C15 MgZn2 (space group Fd-3m, No. 227), -1% (001) biaxial strain / revPBE / computed band gap: 0.00 eV [lab value: unstrained MgZn2 (phase not stated): band gap = 0 eV (metallic, no gap)]